At the optB88-vdW level, intermetallic RuPtAl2 (space group P4/mmm, tetragonal) shows a calculated band gap of 0.00 eV.
According to DFT (r2SCAN), Cu2CdSnSSe3 (space group Cm, monoclinic) has a volume of 23.7 Å³ per atom.
According to DFT (r2SCAN), Al3BP3Sb (space group Amm2, orthorhombic) has a formation energy of -0.40 eV per atom.
According to DFT (PBEsol), CdBe2S2Se (space group Imm2) (+0.8% uniaxial strain along [100]) has a static dielectric constant of 9.2.
According to DFT (r2SCAN), Y3LuB4 (yttrium lutetium boride) (space group Cm, monoclinic) has a volume of 18.0 Å³ per atom.
At the PET-OMat-S (machine-learned potential) level, Ga7PAs5Sb (space group R3m) shows an elastic constant C44 of 32.90 GPa, a Poisson's ratio (Hill average) of 0.240, a Vickers hardness (empirical estimate) of 5.491 GPa, a longitudinal speed of sound in a polycrystal of 4.626 km/s, a transverse speed of sound in a polycrystal of 2.705 km/s and an elastic Debye temperature of 308.6 K.
At the B1WC level, Pb3SnSe3Te (space group R3m, rhombohedral) shows a calculated band gap of 0.76 eV.
At the PET-OMAD-S (machine-learned potential) level, In3GaAsPSb2 (space group Cm, monoclinic) shows a volume of 29.0 Å³ per atom.